DFT results

We ran HISS on V_O defect in the interface region of a-Y$_2$O$_3$ on a-SiO$_2$ (4.3 Å into the amorphous SiO2 from interface 1, at a site bonded to 2 Si) (remark: one site in one model; a metastable level in HSE06; the same calculation in HSE06 missed its lab check) and found that its thermodynamic transition level ε(+1/0) relative to the valence band maximum of amorphous Y$_2$O$_3$ is 0.96 eV.